Formula & Symmetry & System & Functional & Result \\
\hline
GaAl$_{2}$AsSb$_{2}$ & I$\bar{4}$m2 & - & GGA-PBEsol & bulk modulus B 58 GPa \\
TiHfCAs & P3m1 & - & r²SCAN & in-plane ρ$_{0}$ × λ (⊥ c) 10.22 10⁻¹⁶ Ω m²; ρ$_{0}$ × λ (∥ c) 34.31 10⁻¹⁶ Ω m² \\
Nb$_{2}$SiAs & P6$_{3}$/mmc & - & GGA-PBEsol & ΔE$_{f}$ -0.51 eV/atom \\
TaW$_{3}$ & Pm$\bar{3}$m & at the lattice parameters of TaCo$_{3}$ & GGA-PBEsol & average nearest-neighbor distance ⟨d$_{NN}$⟩ 2.538 Å; mean distance between the tungsten site and the 12 closest atoms 2.538 Å \\
Al$_{3}$P$_{2}$Sb & P3m1 & - & GGA-PBEsol & volume 23.2 Å³/atom \\
K3AuO & Pm-3m & - & mBJ & effective mass of electrons 0.52 m0 \\
ThCr2Si2-type ScCo$_{2}$Si$_{2}$ & - & - & GGA-PBEsol & volume 13.3 Å³/atom \\
NaNCS & R3m & - & WC & calculated energy band gap 3.73 eV \\